Simulation summary

[HSE06] In2Ga2BNP4 (Cm): volume = 18.2 Å³ per atom
[rVV10] Ir7Hf (No. 225): volume = 15.4 Å³ per atom
[r2SCAN] RhRbCs2F6 (No. 148), sheared by +2.25% between the [11-20] and [0001] axes (remark: doubtful: this method may have relaxed the cell to another structure than the given one): lowest zone-centre optic mode frequency (negative when imaginary) = 21.61 1/cm, mean high-frequency relative permittivity = 2.410
[rMS-RPBEl] NaPbSeI (R3m): volume = 33.4 Å³ per atom
[PET-OMat-S (machine-learned potential)] Ti2CN (No. 51): volume = 9.9 Å³ per atom
[MS1] MgVN2 (R-3m): volume = 9.2 Å³ per atom
[MACE-MPA-0 (machine-learned potential)] AuK4HCl2 (No. 10): E_form = -1.11 eV per atom
[PBEsol] Sn7S2Se2Te3 (No. 12): E_form = -0.37 eV per atom
[r2SCAN] GaSc4PS2 (No. 10): DOS within ~0.2 eV of E_F = 0.252 states/eV per atom
[r2SCAN] GaHg2LiTe4 (No. 121): calculated smallest direct gap = 0.826 eV
[PBEsol] Al5InSb6 (No. 21) (remark: without LO-TO splitting): highest optical phonon frequency at Γ = 328 1/cm
[PBEsol] MgLiCsO2 (No. 12): E_form = -1.94 eV per atom
[r2SCAN] BaPdCuGa (R3m), +1.5% biaxial strain in the (0001) plane (remark: without LO-TO splitting): highest optical phonon frequency at Γ = 185 1/cm
[r²SCAN+D3(BJ)] ordered Ba0.5Sr0.25Ca0.25Te (No. 65): E_form = -2.01 eV per atom
[HSE06] Ba4ZnCd (Cmmm): calculated band gap E_g = 0.00 eV
[r²SCAN+D3(BJ)-ATM] IrLa6O12 (No. 148), +2.4% strain along the [0001] axis, no transverse cell relaxation: largest atomic spin magnetic moment = 1.405 μ_B, ΔE vs. the undeformed cell = 5.637 meV atom⁻¹, uniaxial stress (+ tensile, − compressive) = 4.515 GPa
[HSE06] Al5ScN6 (No. 156), +1.5% equibiaxial strain in (0001): calculated smallest direct gap = 4.307 eV
[HISS] TiGeSi (No. 44): volume = 14.6 Å³ per atom
[MACE-MPA-0 (machine-learned potential)] Cu3RuTi4 (No. 99): E_form = -0.17 eV per atom
[r2SCAN] AlPO3Se (No. 1) (remark: without LO-TO splitting): highest optical phonon frequency at Γ = 1083 1/cm
[DD-RSH-CAM] ordered Ga0.5Al0.5N (No. 129): calculated smallest direct gap = 4.185 eV
[WC] InHI (Immm): calculated band gap E_g = 1.39 eV
[LDA] Hf4MoPd (P4/mmm), on the lattice of Ti4MoPd: DOS within ~0.2 eV of E_F = 0.902 states/eV per atom
[rigid-ion Morse (force field)] anatase TiO2, sheared by +4.5% between the [100] and [001] axes: ΔE vs. the undeformed cell = 5.388 meV atom⁻¹, stress in shear = 3.380 GPa